a-Ga-Zn-O (cation ratio Ga:Zn = 1:1), O atom (bonded to 2 Ga and 2 Zn at 1.85 to 2.32 Å), defect-free, quenched sample 8
functional: LAK on r2SCAN geometries
remark: such values missed their lab check; a learned potential made the glass
quadrupole coupling C_Q of ¹⁷O: 4.48 MHz

alpha-Al2O3 (space group R-3c), Re on Al's site, charge +1, spin 3/2, about C3 symmetry, nucleus: Al with 6 O at 1.84 to 1.99 Å, 3.56 Å from the atom with the most spin, mean of 3 alike
functional: DD-PBE0 on HSE06 geometries
quadrupole coupling eQVzz/h of ²⁷Al: 2.84 MHz
net spin on the atom (in its Voronoi cell): 0.005 electrons

fluorinated monoclinic HfO2(-111) with 18.3 F per nm², after 4.6 exchanges per nm² of O for 2 F, one impact of a neutral 50 eV Ar atom, incident along the normal, on a line that passes 0.85 Å from F 2.1 Å below the top and 1.61 Å from Hf 2.9 Å below the top, slab at 0 K
functional: r2SCAN+rVV10 on r2SCAN geometries
remark: not checked against measurements; one trajectory, not a mean; too near zero to tell its sign
lasting energy change (of the relaxed slab and whatever left it, at rest, over the untouched slab and the free projectile): 0.57 eV

reactant complex of the gas-phase abstraction Pt(MeCp)(CH3)3 + O → Pt(MeCp)(CH2)(CH3)2 + OH, triplet
functional: ωB97X-D3(BJ)
C-H distance (bond that the reaction breaks): 1.10 Å
C-H Mayer bond order (bond that the reaction breaks): 0.94
O-H distance (bond that the reaction forms): 2.41 Å
O-H Mayer bond order (bond that the reaction forms): 0.00